Simulation summary

## orthorhombic Ti$_{5}$Ge$_{4}$ (#62), (001) facet, terminated by a half-occupied layer of Ti over 2 Ge, Ge, Ge, 2 Ti, 2 Ti, 2 Ti, 2 Ti, Ge, Ge, 2 Ge, 2 Ti and 2 Ge
r2SCAN meta-GGA results
work function Φ: 4.14 eV

## TaFeB (P-62m), (0001) surface, ending in Fe3B2 over Ta3B
r2SCAN meta-GGA results
work function Φ: 4.14 eV

## orthorhombic Zn$_{3}$Ho (#62), (100) facet, terminated by Zn over Zn
r2SCAN meta-GGA results
work function Φ: 3.70 eV

## cubic IrCr$_{3}$N (#221), (110) facet, terminated by CrIrN over 2 Cr
r2SCAN meta-GGA results
work function Φ: 4.45 eV

## La3NiSi3 (Imm2), (001) surface, ending in La over Si and Si
r2SCAN meta-GGA results
work function Φ: 2.21 eV

## monoclinic CoAgTe$_{4}$ (#12), (001) facet, terminated by Ag over Te
r2SCAN+rVV10 results
work function Φ: 3.71 eV

## rhombohedral TaIr$_{3}$Ba$_{4}$O$_{12}$ (#166), (10-14) facet, terminated by a half-occupied layer of Ba$_{2}$O$_{2}$ over Ir
r2SCAN meta-GGA results
work function Φ: 3.52 eV

## tetragonal Al$_{8}$Si (#139), (110) facet, terminated by 3 Al over 3 Al
r2SCAN meta-GGA results
work function Φ: 4.36 eV

## hexagonal RhSc$_{6}$Te$_{2}$ (#189), (10-10) facet, terminated by Sc over Te
r2SCAN meta-GGA results
work function Φ: 3.17 eV

## tetragonal Pt$_{2}$ErSi$_{2}$ (#139), (103) facet, terminated by Pt over Si
r2SCAN meta-GGA results
work function Φ: 4.25 eV

## AlV2O4 (I41/amd), (001) surface, ending in half a plane of Al over V2O4
r2SCAN meta-GGA results
work function Φ: 4.31 eV

## BaPt4Ge12 (Im-3), (100) surface, ending in Ge (out of 4 Ge) over BaGe4, 4 Ge and 4 Pt
r2SCAN meta-GGA results
work function Φ: 3.90 eV